Computed values

Task: estimate the LDA result for Co2Ga3 (P-3m1, #164).
Answer: magnetization M 0.00 μ_B/atom

Task: estimate the r2SCAN+rVV10 result for Ag2CaKTe4 (I4mm, #107).
Answer: magnetization M 0.00 μ_B/atom

Task: estimate the r2SCAN0 result for Nd4O9Sr3 (Cc, #9) (remark: 4f moments left out).
Answer: magnetization M 0.00 μ_B/atom

Task: estimate the r2SCAN result for Bi2CaZn (I4/mmm, #139).
Answer: magnetization M 0.00 μ_B/atom

Q: What does r2SCAN+rVV10 give for InSbSn (Imm2, #44)?
A: The magnetization M is 0.00 μ_B/atom.

Q: What does r2SCAN give for Ga4Ni3Pt (R3, #146)?
A: The magnetization M is 0.00 μ_B/atom.

Task: estimate the r2SCAN result for BeCdSb4Si2 (I-4, #82).
Answer: magnetization M 0.00 μ_B/atom

Q: What does r2SCAN give for Pd3Se4 (C2/m, #12)?
A: The magnetization M is 0.00 μ_B/atom.

Q: What does r2SCAN give for A15 V3Pt (Pm-3n)?
A: The magnetization M is 0.00 μ_B/atom.

Task: estimate the HSE06 result for chalcopyrite CuAlSe2 (I-42d).
Answer: magnetization M 0.00 μ_B/atom

Task: estimate the r2SCAN result for O3SrZn2 (P2_12_12_1, #19).
Answer: magnetization M 0.00 μ_B/atom

Q: What does r2SCAN+U+rVV10 give for BiI3-type Cl3Fe?
A: The magnetization M is 0.00 μ_B/atom.

Q: What does r2SCAN+rVV10 give for SrPd4Sb2 (I4/mcm)?
A: The magnetization M is 0.00 μ_B/atom.

Task: estimate the r2SCAN+rVV10 result for GeO4Zr (I4_1/a, #88).
Answer: magnetization M 0.00 μ_B/atom

Q: What does HSE06 give for GeO6SrTe (P312, #149)?
A: The magnetization M is 0.00 μ_B/atom.

Q: What does r2SCAN give for W (Im-3m, #229)?
A: The magnetization M is 0.00 μ_B/atom.

Task: estimate the HSE06+D3 result for As2K4Zn (R-3m, #166).
Answer: magnetization M 0.00 μ_B/atom

Q: What does r2SCAN give for GeIr3Y4 (Amm2, #38)?
A: The magnetization M is 0.00 μ_B/atom.

Task: estimate the r2SCAN+U result for O3-CrLiO2.
Answer: magnetization M 0.00 μ_B/atom

Task: estimate the r2SCAN+rVV10 result for Y4GeTe3 (Cmmm).
Answer: magnetization M 0.00 μ_B/atom

Task: estimate the r2SCAN+rVV10 result for BeNaSb (P6_3/mmc, #194).
Answer: magnetization M 0.00 μ_B/atom

Q: What does r2SCAN give for KLiSe (P4/nmm, #129)?
A: The magnetization M is 0.00 μ_B/atom.

Task: estimate the r2SCAN0 result for BCaKO3 (C2/c, #15).
Answer: magnetization M 0.00 μ_B/atom

Q: What does r2SCAN+rVV10 give for Mg2HgSe3 (Imm2)?
A: The magnetization M is 0.00 μ_B/atom.

Task: estimate the r2SCAN result for Gd2Ni2O5 (C2/c).
Answer: magnetization M 0.00 μ_B/atom

Task: estimate the HSE06 result for Ga2Ge2O8Sr (P2_1/c, #14).
Answer: magnetization M 0.00 μ_B/atom

Q: What does r2SCAN give for Y3In2Ga3O12 (Ia-3d)?
A: The magnetization M is 0.00 μ_B/atom.

Task: estimate the r2SCAN result for AlN3SiSr (Cc, #9).
Answer: magnetization M 0.00 μ_B/atom

Q: What does r2SCAN give for GaSc4Zn3 (Im-3m, #229)?
A: The magnetization M is 0.00 μ_B/atom.

Task: estimate the r2SCAN result for PdTe5 (P2/m, #10).
Answer: magnetization M 0.00 μ_B/atom

Q: What does HSE06 give for β-CuSCN (R3m)?
A: The magnetization M is 0.00 μ_B/atom.

Task: estimate the r2SCAN result for Al3C3Y (P6_3/mmc, #194).
Answer: magnetization M 0.00 μ_B/atom